Calculated properties

* CH3N(CH2)CH2CH(CH3)O on the Al/Cu-terminated (101) facet of the θ phase of CuAl2: rev-vdW-DF2 (remark: the surface itself rearranges) nearest-neighbour C_ads–Al_surf distance 2.05 Å, nearest-neighbour N_ads–Al_surf distance 2.17 Å, nearest-neighbour O_ads–Al_surf distance 1.86 Å, longest intra-adsorbate C-N bond length 1.51 Å, maximum C-C bond length within the adsorbate 1.53 Å, length of the C–O bond in the adsorbed state 1.45 Å